Calculated properties

compound  space group  case  theory  result  measured
LiTl5Ag4S10  I-4  -  r2SCAN+rVV10  ρ_calc 5.95 g cm⁻³; decomposition energy (negative if stable) 17 meV atom⁻¹; atomisation energy per atom 3.15 eV atom⁻¹  -
CuZnBeAlTe4  I-4  -  r²SCAN  ρ_calc 5.31 g cm⁻³; decomposition energy (negative if stable) 7 meV atom⁻¹; atomisation energy per atom 3.19 eV atom⁻¹  -
CsTiNbVW8Si22N44  Pm  -  r²SCAN  ρ_calc 4.82 g cm⁻³; atomisation energy per atom 6.18 eV atom⁻¹  -
Lu2(CN2)3 (lutetium carbodiimide)  C2/m  -  r²SCAN  ρ_calc 4.64 g cm⁻³; decomposition energy (negative if stable) 8 meV atom⁻¹; atomisation energy per atom 6.38 eV atom⁻¹  -
IrO3 (iridium trioxide)  Im-3  -  r²SCAN  ρ_calc 6.10 g cm⁻³; atomisation energy per atom 4.44 eV atom⁻¹; total DOS at the Fermi energy 0.505 per eV per atom  -
Rb2ZnFe2Te4  Ibam  -  r2SCAN+rVV10  ρ_calc 5.14 g cm⁻³; atomisation energy per atom 3.21 eV atom⁻¹  -
Ti4Bi3O2  P4/mmm  non-spin-polarized  r²SCAN  ρ_calc 7.26 g cm⁻³; atomisation energy per atom 4.73 eV atom⁻¹; total DOS at the Fermi energy 0.827 per eV per atom  -
beta-dimolybdenum nitride  -  -  GGA-PBEsol  ρ_calc 9.68 g cm⁻³; decomposition energy (negative if stable) 16 meV atom⁻¹; total DOS at the Fermi energy 0.75 per eV per atom  density = 9.3 g/cm³ (β, tetragonal)
SrAcMgAsO6  P4/nmm  -  r²SCAN  ρ_calc 7.14 g cm⁻³; decomposition energy (negative if stable) -3 meV atom⁻¹; atomisation energy per atom 5.49 eV atom⁻¹  -
Mg4RuRh6P6  Im-3m  -  GGA-PBEsol  ρ_calc 7.04 g cm⁻³; decomposition energy (negative if stable) -19 meV atom⁻¹; total DOS at the Fermi energy 0.22 per eV per atom  -
PbHg6Al8Te20  P1  -  r2SCAN+rVV10  ρ_calc 6.06 g cm⁻³; decomposition energy (negative if stable) 31 meV atom⁻¹; atomisation energy per atom 2.88 eV atom⁻¹  -
Sc4ZrN5  I4/mmm  -  GGA-PBEsol  ρ_calc 5.03 g cm⁻³; decomposition energy (negative if stable) 9 meV atom⁻¹; total DOS at the Fermi energy 0.13 per eV per atom  -
Mg16ThSi7O32  I-42m  -  r2SCAN0  ρ_calc 4.09 g cm⁻³  -
Ni3IrPt2  C2/m  -  r²SCAN  ρ_calc 15.96 g cm⁻³; decomposition energy (negative if stable) 37 meV atom⁻¹; atomisation energy per atom 5.47 eV atom⁻¹; total DOS at the Fermi energy 0.68 per eV per atom  -
NbTe2Br2  C2/m  -  r2SCAN+D4  ρ_calc 5.64 g cm⁻³  -
CaLaSiPS6  R3  -  r²SCAN  ρ_calc 2.75 g cm⁻³; atomisation energy per atom 4.53 eV atom⁻¹  -
Sr6Ge5N2  Pmmn  -  r²SCAN  ρ_calc 4.62 g cm⁻³; decomposition energy (negative if stable) -8 meV atom⁻¹; atomisation energy per atom 3.83 eV atom⁻¹; total DOS at the Fermi energy 0.11 per eV per atom  -
CsPd2InGe  P4/nmm  non-spin-polarized  r2SCAN+rVV10  ρ_calc 7.33 g cm⁻³; atomisation energy per atom 3.67 eV atom⁻¹; total DOS at the Fermi energy 0.477 per eV per atom  -
SnGeTe2  R3m  -  r²SCAN  ρ_calc 6.08 g cm⁻³; decomposition energy (negative if stable) 32 meV atom⁻¹; atomisation energy per atom 3.04 eV atom⁻¹  -
Sb4Se3S3  P21/m  -  r2SCAN+rVV10  ρ_calc 5.16 g cm⁻³; decomposition energy (negative if stable) 1 meV atom⁻¹; atomisation energy per atom 3.15 eV atom⁻¹  -
Ti2TaW2C5  P63/mmc  -  r²SCAN  ρ_calc 11.28 g cm⁻³; decomposition energy (negative if stable) 21 meV atom⁻¹; atomisation energy per atom 7.75 eV atom⁻¹; total DOS at the Fermi energy 0.27 per eV per atom  -
Mg2Ti9N10  P-3m1  -  r²SCAN  ρ_calc 4.87 g cm⁻³; decomposition energy (negative if stable) 24 meV atom⁻¹; atomisation energy per atom 6.21 eV atom⁻¹; total DOS at the Fermi energy 0.37 per eV per atom  -
TiAlSi  Cmcm  -  r²SCAN  ρ_calc 3.83 g cm⁻³; decomposition energy (negative if stable) 55 meV atom⁻¹; atomisation energy per atom 4.82 eV atom⁻¹; total DOS at the Fermi energy 0.37 per eV per atom  -
Pd5AuPb2  P4/mmm  -  r²SCAN  ρ_calc 13.71 g cm⁻³; decomposition energy (negative if stable) 28 meV atom⁻¹; atomisation energy per atom 3.94 eV atom⁻¹; total DOS at the Fermi energy 0.45 per eV per atom  -